Computed values

Compound & Symmetry & Case & experimental value & Functional & Remark & Result \\
\hline
Sc$_{4}$PS$_{3}$ & No. 139 & - & - & r2SCAN & - & shear modulus 66 GPa; Young's modulus 163 GPa \\
Rb$_{3}$Bi$_{2}$I$_{6}$Br$_{3}$ & No. 164 & (01$\bar{1}$1) slab & - & r2SCAN+rVV10 & perhaps lowered by a distortion & surface energy 0.16 J/m² \\
monoclinic Ga$_{2}$S$_{3}$ & - & - & density 3.65 g/cm³ (298 K), cohesive energy 3.92 eV per atom (heats of formation) & r2SCAN & - & density 3.58 g/cm³; energy above competing phases -31 meV/atom; cohesive energy 3.70 eV/atom \\
Ag$_{13}$Ga$_{5}$ & No. 6 & - & - & r2SCAN & - & theoretical band gap 0.00 eV \\
Ba$_{2}$ZrF$_{8}$ & No. 62 & - & - & r2SCAN & - & magnetic moment 0.00 μB per atom \\
Zr$_{11}$Sn & No. 194 & treated as non-magnetic & - & r2SCAN & - & formation energy -0.11 eV per atom \\
Zr$_{3}$Ru$_{5}$Si$_{2}$ & No. 127 & - & - & r2SCAN & - & shear modulus 112 GPa; Young's modulus 286 GPa \\
Cd$_{16}$Be$_{7}$MoO$_{24}$ & No. 6 & - & - & r2SCAN & the magnetic order is undecided & magnetic moment 0.04 μB per atom \\
La$_{3}$CuGeS$_{7}$ & No. 173 & (10$\bar{1}$1) slab & - & r2SCAN & may be polar & surface energy 0.73 J/m² \\
Ho$_{2}$CuS & No. 63 & neutral Cu vacancy (VCu) & - & r2SCAN & 4f moments left out & change of the net moment by a vacancy 0.00 μB \\
Y$_{3}$Ge$_{4}$ & No. 63 & (114) slab & - & r2SCAN & - & surface energy 1.05 J/m² \\
V$_{2}$SiO$_{4}$ & No. 227 & - & - & r2SCAN+U & - & volume 10.0 Å³ per atom \\
Pr2Rh3Ge & R-3m & - & - & r2SCAN & - & volume 18.8 Å³ per atom \\
LuFe2Si2 & I4/mmm & (105) surface & - & r2SCAN & - & work function 3.73 eV \\
Ca3SnTe4 & P4/mmm & (001) surface & - & r2SCAN+rVV10 & - & surface energy 0.40 J/m² \\
InSnCl3 & R-3 & - & - & vdW-DF-cx & - & formation energy -1.03 eV per atom \\